Computed values

[PET-OMAD-S (machine-learned potential)] NbTaW2 (P4/mmm, No. 123) (remark: without LO-TO splitting): highest Γ-point phonon frequency = 239 1/cm